When LiAgAl2S4 (space group I-4) is calculated with AK13, the harmonic mean of the directional hole effective masses is 2.291 mₑ.
We ran DFT (PBEsol) on MgGeAsP (space group No. 24) and found that its harmonic mean of the directional hole effective masses is 0.209 mₑ, its G_Hill is 27.41 GPa, its modulus of elasticity (Hill average) is 71.79 GPa, its max. Γ phonon freq. (computed cell) is 364.9 cm-1, its Poisson's ratio from the Hill-averaged bulk and shear moduli is 0.310 and its longitudinal sound velocity v_l (polycrystalline) is 5.242 km/s.
We ran r2SCAN+D3(BJ)-ATM on Ag2GeS3 (space group No. 9) and found that its harmonic mean of the directional hole effective masses is 0.512 mₑ.
We ran rMS-RPBEl on AgInHfS3 (space group No. 63) (remark: doubtful) and found that its harmonic mean of the directional hole effective masses is 0.417 mₑ.
We ran r2SCAN meta-GGA on a 2D form of SnGeS2Se2 (space group No. 11) (3 layers) and found that its harmonic mean of the directional hole effective masses is 0.449 mₑ.
We ran r2SCAN meta-GGA on Ce2SO3 (space group No. 224) and found that its harmonic mean of the directional hole effective masses is 1.213 mₑ.
When WMo2S4Te2 (space group No. 8) is calculated with r2SCAN+D3(BJ), the harmonic mean of the directional hole effective masses is 0.968 mₑ.
When MgCdHg4S6 (space group Cm) is calculated with v2-sregTM, the harmonic mean of the directional hole effective masses is 0.253 mₑ.
We ran TASK on FrNa2SbS4 (space group No. 121) and found that its harmonic mean of the directional hole effective masses is 1.745 mₑ.
We ran DFT (PBEsol) on Al5P2AsSb2 (space group No. 160) (remark: doubtful: the gap is so narrow that the bands may be inverted) and found that its harmonic mean of the directional hole effective masses is 0.271 mₑ.
When SiSbTe3 (space group No. 148) is calculated with LMBJ, the harmonic mean of the directional hole effective masses is 0.429 mₑ.
When CsIBr2 (cesium dibromoiodate(I)) (space group No. 166) is calculated with PBEsol+D3(BJ) (remark: doubtful), the harmonic mean of the directional hole effective masses is 1.419 mₑ.
When a 2D form of ThSe2Cl2 (space group No. 12) (3 layers) is calculated with rVV10 (remark: doubtful), the harmonic mean of the directional hole effective masses is 2.030 mₑ.
We ran rVV10 on a 2D form of Sr2ZnO2I2 (space group No. 139) (2 layers) and found that its harmonic mean of the directional hole effective masses is 0.508 mₑ.
We ran HSE06 hybrid DFT on Tl2TiCl2Br4 (space group C2/m) (remark: doubtful) and found that its harmonic mean of the directional hole effective masses is 0.932 mₑ.
When a 2D form of WMo2S6 (space group No. 8) (1 layer) is calculated with rVV10, the harmonic mean of the directional hole effective masses is 0.741 mₑ.